Computed values

r2SCAN+rVV10 run on MgCd2Ir9 in Imm2 (remark: doubtful: it includes the strain energy of another functional's geometry) finished: mixing energy relative to MgIr3 and CdIr3 in the Imm2 structure = -4.510 meV/atom